| formula | case | method | ionization energy [eV] | lab value |
|---|---|---|---|---|
| brookite (titanium(IV) oxide) | (010) facet, slab thickness = 13.8 Å | HSE | 8.90 | TiO2 (phase not stated): ionisation energy = 7.3 eV |